{"compound": "TiFeCo2", "space_group": "P4/mmm", "system": "(111) surface", "method": "r²SCAN", "work function [eV]": 4.48}
{"compound": "Pt2Ba3", "space_group": "R-3, rhombohedral", "system": "(10-11)-oriented surface", "method": "r²SCAN+rVV10", "work function [eV]": 2.53}
{"compound": "BiHf", "space_group": "P4/nmm, tetragonal", "system": "(001)-oriented surface", "method": "r²SCAN", "work function [eV]": 4.13}
{"compound": "Lu5Si3C", "space_group": "P63/mcm, hexagonal", "system": "(10-11)-oriented surface", "method": "r²SCAN", "work function [eV]": 2.98}
{"compound": "C40 TiSi2", "space_group": "P6222", "system": "(11-21) surface", "expt.": "TiSi2 (Fddd): work function 3.95 eV", "method": "r²SCAN", "work function [eV]": 4.12}
{"compound": "Zr6In2P3S6", "space_group": "R32, rhombohedral", "system": "(0001)-oriented surface", "method": "r²SCAN", "work function [eV]": 3.70}
{"compound": "ScTaGe", "space_group": "P4/nmm", "system": "(001) surface", "method": "r²SCAN", "work function [eV]": 2.60}
{"compound": "Fe3B4", "space_group": "Immm, orthorhombic", "system": "(112)-oriented surface", "method": "r²SCAN", "work function [eV]": 4.88}
{"compound": "Cu4MgSc5", "space_group": "P4/m, tetragonal", "system": "(130)-oriented surface", "method": "r²SCAN", "work function [eV]": 3.76}
{"compound": "Al2HgS3", "space_group": "P-3m1, trigonal", "system": "(0001)-oriented surface", "method": "r²SCAN", "work function [eV]": 7.63}
{"compound": "AuBa", "space_group": "Cmcm, orthorhombic", "system": "(010)-oriented surface", "method": "r²SCAN", "work function [eV]": 2.13}
{"compound": "Ti6MnC3O6", "space_group": "P-31m, trigonal", "system": "(0001)-oriented surface", "method": "r²SCAN", "work function [eV]": 3.40}
{"compound": "Pb3Rh4La2", "space_group": "Cmce, orthorhombic", "system": "(101)-oriented surface", "method": "r²SCAN+rVV10", "work function [eV]": 3.82}
{"compound": "Al2TiGe", "space_group": "I4/mmm, tetragonal", "system": "(116)-oriented surface", "method": "r²SCAN", "work function [eV]": 4.22}
{"compound": "Ga2ZnTa", "space_group": "P4/mmm, tetragonal", "system": "(111)-oriented surface", "method": "GGA-PBEsol", "work function [eV]": 4.56}
{"compound": "Sc2ON", "space_group": "P63/mmc, hexagonal", "system": "(10-12)-oriented surface", "method": "r²SCAN", "work function [eV]": 3.31}
{"compound": "La2Si3", "space_group": "Cmcm", "system": "(010) surface", "method": "r²SCAN", "work function [eV]": 2.34}
{"compound": "manganese disilicide", "space_group": "I4/mmm, tetragonal", "system": "(101)-oriented surface", "method": "GGA-PBEsol", "work function [eV]": 4.76}
{"compound": "Mn5As4", "space_group": "Cmc21, orthorhombic", "system": "(130)-oriented surface", "method": "r²SCAN", "work function [eV]": 4.60}
{"compound": "NaPd3Ge2", "space_group": "Imma", "system": "(101) surface", "method": "r²SCAN", "work function [eV]": 4.61}
{"compound": "RhNiAs", "space_group": "P4/nmm, tetragonal", "system": "(112)-oriented surface, treated as non-magnetic", "method": "r²SCAN+rVV10", "work function [eV]": 4.78}
{"compound": "WPd3", "space_group": "P63/mmc", "system": "(30-31) surface", "method": "r²SCAN", "work function [eV]": 4.94}
{"compound": "CuLaSb2", "space_group": "P4/nmm, tetragonal", "system": "(102)-oriented surface", "method": "GGA-PBEsol", "work function [eV]": 3.80}
{"compound": "WEr4N4", "space_group": "P4/nmm, tetragonal", "system": "(110)-oriented surface", "method": "r²SCAN", "work function [eV]": 2.84}